At the PBEsol level, orthorhombic In2B3As5 (Imm2, orthorhombic) shows a mean density of states in a window of roughly ±0.2 eV centred on EF of 0.038 states/eV per atom.

According to r2SCAN+rVV10, tetragonal PbGe3 (P-4m2, tetragonal) has a mean density of states in a window of roughly ±0.2 eV centred on EF of 0.077 states/eV per atom, a G_Hill of 31.56 GPa, an E_Hill of 79.53 GPa, a second-order elastic constant C11 of 101.2 GPa, a second-order elastic constant C12 of 26.05 GPa and a second-order elastic constant C13 of 38.92 GPa.

According to r2SCAN+rVV10, monoclinic PbWSe4 (P2/m, monoclinic) (on the lattice of SnWSe4) has a mean density of states in a window of roughly ±0.2 eV centred on EF of 0.299 states/eV per atom.

At the PBE level, rhombohedral K2MoCl3Br3 (R3m, rhombohedral) shows a mean density of states in a window of roughly ±0.2 eV centred on EF of 0.621 states/eV per atom, a spin polarization P close to the Fermi level of 100 % and a highest spin magnetic moment among all atomic sites of 1.631 μ_B.

At the r2SCAN+rVV10 level, monoclinic NbMoSe4 (Cm, monoclinic) (+1.5% uniaxial strain along [100]) shows a mean density of states in a window of roughly ±0.2 eV centred on EF of 0.537 states/eV per atom.

According to optB88-vdW, RbAgF3 (I4/mcm) (on the lattice of CsAgF3) has a mean density of states in a window of roughly ±0.2 eV centred on EF of 0.230 states/eV per atom.

According to LDA, orthorhombic Cu4In3Sn (Pmm2, orthorhombic) (+2.4% uniaxial strain along [001]) has a mean density of states in a window of roughly ±0.2 eV centred on EF of 0.306 states/eV per atom.

At the PBEsol level, trigonal PtHgIn (P3m1, trigonal) (-3.6% biaxial strain in the (0001) plane) shows a mean density of states in a window of roughly ±0.2 eV centred on EF of 0.405 states/eV per atom and an avg. in-plane stress (+ = tension) of -2.921 GPa.